Task: estimate the DFT-PBEsol result for the (110) facet of MnPd3Ga2 (P4/mmm, #123) (8.9 Å film).
Answer: surface energy per unit area 1.1 J m⁻²

Task: estimate the r²SCAN+SOC result for the (0001) facet of CoPt2Al4 (R-3m, #166) (6.8 Å film).
Answer: surface energy per unit area 1.6 J m⁻²

Q: What does DFT-HSE06 give for the (010) facet of PtPd5GeSi2 (Amm2, #38) (16.7 Å film) (remark: doubtful: it includes the strain energy of another functional's geometry)?
A: The surface energy per unit area is 1.5 J m⁻².

Q: What does DFT-PBEsol give for the (110) surface of BaCa2Sn (Cmcm) (9.5 Å film)?
A: The surface energy per unit area is 0.7 J m⁻².

Task: estimate the DFT (LDA) result for the (110) surface of CoAsO4 (Imma) (10.0 Å film) (remark: doubtful: it includes the strain energy of another functional's geometry).
Answer: surface energy per unit area 1.3 J m⁻²

Task: estimate the MS2 result for the (100) surface of Sr4Sb2O (I4mm) (12.3 Å film) (remark: doubtful: it includes the strain energy of another functional's geometry).
Answer: surface energy per unit area 0.8 J m⁻²

Q: What does DFT-r2SCAN give for the (010) facet of Y3Pt2PdIn2Sn (Amm2, #38) (19.9 Å film)?
A: The surface energy per unit area is 1.5 J m⁻².

Q: What does SOGGA give for the (101) facet of BaAl2Si2 (I4/mmm, #139) (8.0 Å film)?
A: The surface energy per unit area is 0.9 J m⁻².

Q: What does DFT-HSE06 give for the (11-20) facet of Ir2InO6 (P-31m, #162) (5.1 Å film) (remark: doubtful: it includes the strain energy of another functional's geometry)?
A: The surface energy per unit area is 1.2 J m⁻².

Task: estimate the HSE12 result for the (100) facet of Cr8N (P42/mnm, #136) (8.2 Å film) (remark: doubtful: it includes the strain energy of another functional's geometry).
Answer: surface energy per unit area 3.5 J m⁻²

Task: estimate the DFT-r2SCAN result for the (110) facet of Y3Te2Se (I4/mmm, #139) (8.9 Å film).
Answer: surface energy per unit area 0.4 J m⁻²

Task: estimate the DFT-PBEsol result for the (11-20) facet of barium fluorotitanate (R-3m, #166) (3.7 Å film).
Answer: surface energy per unit area 0.2 J m⁻²

Q: What does DFT-PBEsol give for the (110) surface of CuBiSF2 (Cmcm) (7.3 Å film)?
A: The surface energy per unit area is 0.3 J m⁻².

Q: What does GAM give for the (11-20) facet of CoPd3 (R-3m, #166) (6.7 Å film)?
A: The surface energy per unit area is 1.4 J m⁻².

Task: estimate the DFT-r2SCAN result for the (101) facet of Rh5AgIn4 (P4/mmm, #123) (9.4 Å film).
Answer: surface energy per unit area 1.9 J m⁻²

Q: What does LAK give for the (100) surface of Hg2SeTe (Pmn21) (4.5 Å film) (remark: doubtful: it includes the strain energy of another functional's geometry)?
A: The surface energy per unit area is 0.1 J m⁻².

Q: What does DFT-PBEsol give for the (10-10) facet of Co3Si2 (P-3m1, #164) (9.7 Å film)?
A: The surface energy per unit area is 3.1 J m⁻².

Task: estimate the DFT-r2SCAN result for the (11-20) surface of Sc2TeSe (P63/mmc) (5.8 Å film).
Answer: surface energy per unit area 0.8 J m⁻²

Q: What does DFT-HSE06 give for the (110) facet of MgTiCuIn (P4mm, #99) (4.3 Å film) (remark: doubtful: it includes the strain energy of another functional's geometry)?
A: The surface energy per unit area is 1.1 J m⁻².

Q: What does DFT (LDA) give for the (10-10) facet of In5Sn (R32, #155) (6.6 Å film) (remark: doubtful: it includes the strain energy of another functional's geometry)?
A: The surface energy per unit area is 0.5 J m⁻².

Task: estimate the DFT-HSE06 result for the (100) facet of lithium chloride (P42/mnm, #136) (13.1 Å film).
Answer: surface energy per unit area 0.2 J m⁻²

Q: What does DFT-PBEsol give for the (11-20) surface of CuS2 (R-3m) (12.7 Å film)?
A: The surface energy per unit area is 0.5 J m⁻².

Task: estimate the DFT-PBEsol result for the (110) facet of NbRhCuIn (F-43m, #216) (4.4 Å film).
Answer: surface energy per unit area 1.7 J m⁻²

Q: What does PET-OMat-S (machine-learned potential) give for the (10-10) facet of Zr6GeBi2 (P-62m, #189) (6.6 Å film)?
A: The surface energy per unit area is 1.1 J m⁻².

Q: What does optPBE-vdW give for the (100) facet of barium metatitanate (C2/m, #12) (12.9 Å film) (remark: doubtful: it includes the strain energy of another functional's geometry)?
A: The surface energy per unit area is 0.4 J m⁻².

Task: estimate the DFT (LDA) result for the (010) facet of BaZnIn (C2/m, #12) (7.5 Å film) (remark: doubtful: it includes the strain energy of another functional's geometry).
Answer: surface energy per unit area 0.9 J m⁻²

Q: What does DFT-r2SCAN give for the (0001) facet of VMo4 (R-3m, #166) (8.9 Å film)?
A: The surface energy per unit area is 3.3 J m⁻².

Task: estimate the HISS result for the (100) facet of AuAg2Sn (I-4m2, #119) (8.6 Å film) (remark: doubtful: it includes the strain energy of another functional's geometry).
Answer: surface energy per unit area 0.7 J m⁻²

Task: estimate the r²SCAN+D4 result for the (100) facet of In2Al3P2As3 (Imm2, #44) (8.1 Å film) (remark: doubtful: it includes the strain energy of another functional's geometry).
Answer: surface energy per unit area 0.9 J m⁻²

Task: estimate the DFT-PBEsol result for the (100) facet of La2Ir2Ni (Immm, #71) (6.4 Å film).
Answer: surface energy per unit area 1.5 J m⁻²

Q: What does DFT-r2SCAN give for the (001) facet of HfZr5In6 (Immm, #71) (19.8 Å film)?
A: The surface energy per unit area is 1.3 J m⁻².

Task: estimate the DFT-PBEsol result for the (100) facet of Ni2AuIn (I-4m2, #119) (3.8 Å film).
Answer: surface energy per unit area 1.5 J m⁻²